Calculated properties

We ran r2SCAN on FrPdIO6 (P312) and found that its mean atoms-in-molecules (AIM) charge on Fr is 0.95 e, its mean atoms-in-molecules (AIM) charge on Pd is 1.52 e, its mean atoms-in-molecules (AIM) charge on I is 3.51 e and its mean atoms-in-molecules (AIM) charge on O is -1.00 e.

We ran r2SCAN on orthorhombic Ir4AgB3 (No. 47) and found that its mean atoms-in-molecules (AIM) charge on Ir is -0.26 e, its mean atoms-in-molecules (AIM) charge on Ag is 0.18 e and its mean atoms-in-molecules (AIM) charge on B is 0.29 e.

We ran r2SCAN on Cs2Al2O(AsO4)2 (P-1) and found that its mean atoms-in-molecules (AIM) charge on Cs is 0.90 e, its mean atoms-in-molecules (AIM) charge on Al is 2.58 e, its mean atoms-in-molecules (AIM) charge on As is 2.85 e and its mean atoms-in-molecules (AIM) charge on O is -1.41 e.

We ran r²SCAN+rVV10 on monoclinic Y4PdTeSe2 (No. 10) and found that its mean atoms-in-molecules (AIM) charge on Y is 1.70 e, its mean atoms-in-molecules (AIM) charge on Pd is -2.11 e, its mean atoms-in-molecules (AIM) charge on Te is -1.52 e and its mean atoms-in-molecules (AIM) charge on Se is -1.59 e.

We ran r2SCAN on Th2CoC (Cmcm) and found that its mean atoms-in-molecules (AIM) charge on Th is 1.58 e, its mean atoms-in-molecules (AIM) charge on Co is -1.11 e and its mean atoms-in-molecules (AIM) charge on C is -2.06 e.

We ran r²SCAN+rVV10 on rhombohedral RbSmSe2 (No. 166) and found that its mean atoms-in-molecules (AIM) charge on Rb is 0.79 e, its mean atoms-in-molecules (AIM) charge on Sm is 1.89 e and its mean atoms-in-molecules (AIM) charge on Se is -1.34 e.

When hexagonal ordered Mg0.25Zn0.75 (No. 194) is calculated with r2SCAN, the mean atoms-in-molecules (AIM) charge on Mg is 1.59 e and the mean atoms-in-molecules (AIM) charge on Zn is -0.53 e.

We ran r²SCAN+U on orthorhombic UTa3O10 (No. 70) and found that its mean atoms-in-molecules (AIM) charge on U is 2.88 e, its mean atoms-in-molecules (AIM) charge on Ta is 3.09 e and its mean atoms-in-molecules (AIM) charge on O is -1.21 e.

When monoclinic RbMnCmWO6 (No. 4) is calculated with r²SCAN+U, the mean atoms-in-molecules (AIM) charge on Rb is 0.87 e, the mean atoms-in-molecules (AIM) charge on Mn is 1.52 e, the Bader partial charge averaged over Cm sites is 2.14 e, the mean atoms-in-molecules (AIM) charge on W is 3.14 e and the mean atoms-in-molecules (AIM) charge on O is -1.28 e.

When trigonal Cs2NaNiBr6 (No. 164) is calculated with r²SCAN+U+rVV10, the mean atoms-in-molecules (AIM) charge on Cs is 0.85 e, the mean atoms-in-molecules (AIM) charge on Na is 0.86 e, the mean atoms-in-molecules (AIM) charge on Ni is 0.99 e and the mean atoms-in-molecules (AIM) charge on Br is -0.59 e.

When monoclinic BaSnS3 (No. 15) is calculated with r²SCAN+rVV10, the mean atoms-in-molecules (AIM) charge on Ba is 1.55 e, the mean atoms-in-molecules (AIM) charge on Sn is 1.68 e and the mean atoms-in-molecules (AIM) charge on S is -1.08 e.

When orthorhombic MgMn2S4 (No. 74) is calculated with r2SCAN, the mean atoms-in-molecules (AIM) charge on Mg is 1.70 e, the mean atoms-in-molecules (AIM) charge on Mn is 1.34 e and the mean atoms-in-molecules (AIM) charge on S is -1.09 e.

We ran r²SCAN+U on triclinic SrCr2(P2O7)2 (No. 2) and found that its mean atoms-in-molecules (AIM) charge on Sr is 1.72 e, its mean atoms-in-molecules (AIM) charge on Cr is 2.01 e, its mean atoms-in-molecules (AIM) charge on P is 3.89 e and its mean atoms-in-molecules (AIM) charge on O is -1.52 e.

When tetragonal HfPd7Sb2 (No. 139) is calculated with r2SCAN, the mean atoms-in-molecules (AIM) charge on Hf is 1.86 e, the mean atoms-in-molecules (AIM) charge on Pd is -0.41 e and the mean atoms-in-molecules (AIM) charge on Sb is 0.52 e.

When monoclinic Y4BiSeS2 (No. 10) is calculated with r2SCAN, the mean atoms-in-molecules (AIM) charge on Y is 1.71 e, the mean atoms-in-molecules (AIM) charge on Bi is -1.71 e, the mean atoms-in-molecules (AIM) charge on Se is -1.55 e and the mean atoms-in-molecules (AIM) charge on S is -1.79 e.

We ran r2SCAN on rhombohedral Ag4Sb3S8 (No. 166) and found that its mean atoms-in-molecules (AIM) charge on Ag is 0.50 e, its mean atoms-in-molecules (AIM) charge on Sb is 1.40 e and its mean atoms-in-molecules (AIM) charge on S is -0.77 e.

When CaYAu4Zn2 (P4/mmm) is calculated with r2SCAN, the mean atoms-in-molecules (AIM) charge on Ca is 1.40 e, the mean atoms-in-molecules (AIM) charge on Y is 1.81 e, the mean atoms-in-molecules (AIM) charge on Au is -0.96 e and the mean atoms-in-molecules (AIM) charge on Zn is 0.32 e.

When cubic TaWFe4 (No. 216) is calculated with r2SCAN, the mean atoms-in-molecules (AIM) charge on Ta is 1.05 e, the mean atoms-in-molecules (AIM) charge on W is -0.07 e and the mean atoms-in-molecules (AIM) charge on Fe is -0.24 e.

When orthorhombic BaCuO2Br (No. 63) is calculated with r2SCAN, the mean atoms-in-molecules (AIM) charge on Ba is 1.62 e, the mean atoms-in-molecules (AIM) charge on Cu is 1.27 e, the mean atoms-in-molecules (AIM) charge on O is -1.05 e and the mean atoms-in-molecules (AIM) charge on Br is -0.79 e.

We ran r2SCAN on tetragonal MgHf2In (No. 123) and found that its mean atoms-in-molecules (AIM) charge on Mg is 1.47 e, its mean atoms-in-molecules (AIM) charge on Hf is 0.12 e and its mean atoms-in-molecules (AIM) charge on In is -1.71 e.

When triclinic SrBi4Fe5O15 (No. 1) is calculated with r²SCAN+U, the mean atoms-in-molecules (AIM) charge on Sr is 1.64 e, the mean atoms-in-molecules (AIM) charge on Bi is 1.93 e, the mean atoms-in-molecules (AIM) charge on Fe is 1.87 e and the mean atoms-in-molecules (AIM) charge on O is -1.25 e.

When rhombohedral FeSO3 (No. 148) is calculated with r²SCAN+U, the mean atoms-in-molecules (AIM) charge on Fe is 1.54 e, the mean atoms-in-molecules (AIM) charge on S is 2.61 e and the mean atoms-in-molecules (AIM) charge on O is -1.39 e.

When tetragonal IrZn4 (No. 87) is calculated with r2SCAN, the mean atoms-in-molecules (AIM) charge on Ir is -1.14 e and the mean atoms-in-molecules (AIM) charge on Zn is 0.29 e.

We ran r2SCAN on BaMg2IrZn (P4/mmm) and found that its mean atoms-in-molecules (AIM) charge on Ba is 1.15 e, its mean atoms-in-molecules (AIM) charge on Mg is 1.27 e, its mean atoms-in-molecules (AIM) charge on Ir is -3.57 e and its mean atoms-in-molecules (AIM) charge on Zn is -0.12 e.

When orthorhombic CoNi (No. 62) is calculated with r2SCAN, the mean atoms-in-molecules (AIM) charge on Co is 0.14 e and the mean atoms-in-molecules (AIM) charge on Ni is -0.14 e.

When tetragonal FeZrTaO6 (No. 102) is calculated with r²SCAN+U, the mean atoms-in-molecules (AIM) charge on Fe is 1.99 e, the mean atoms-in-molecules (AIM) charge on Zr is 2.71 e, the mean atoms-in-molecules (AIM) charge on Ta is 3.05 e and the mean atoms-in-molecules (AIM) charge on O is -1.29 e.

We ran r²SCAN+rVV10 on Ba4Mg2RhCu (P-6m2) and found that its mean atoms-in-molecules (AIM) charge on Ba is 0.74 e, its mean atoms-in-molecules (AIM) charge on Mg is 0.84 e, its mean atoms-in-molecules (AIM) charge on Rh is -2.58 e and its mean atoms-in-molecules (AIM) charge on Cu is -2.03 e.

When hexagonal BaPd3Au2 (No. 191) is calculated with r2SCAN, the mean atoms-in-molecules (AIM) charge on Ba is 1.38 e, the mean atoms-in-molecules (AIM) charge on Pd is -0.20 e and the mean atoms-in-molecules (AIM) charge on Au is -0.39 e.

We ran r2SCAN on monoclinic Pa2TeO8 (No. 12) and found that its mean atoms-in-molecules (AIM) charge on Pa is 3.06 e, its mean atoms-in-molecules (AIM) charge on Te is 3.52 e and its mean atoms-in-molecules (AIM) charge on O is -1.21 e.

We ran r²SCAN+rVV10 on monoclinic InIrCl6 (No. 5) and found that its mean atoms-in-molecules (AIM) charge on In is 1.69 e, its mean atoms-in-molecules (AIM) charge on Ir is 1.06 e and its mean atoms-in-molecules (AIM) charge on Cl is -0.46 e.

When Mn3Ti5O16 (Cm) is calculated with r²SCAN+U, the mean atoms-in-molecules (AIM) charge on Mn is 2.00 e, the mean atoms-in-molecules (AIM) charge on Ti is 2.39 e and the mean atoms-in-molecules (AIM) charge on O is -1.12 e.

We ran r2SCAN on hexagonal Y3Ru2 (No. 176) and found that its mean atoms-in-molecules (AIM) charge on Y is 1.42 e and its mean atoms-in-molecules (AIM) charge on Ru is -2.14 e.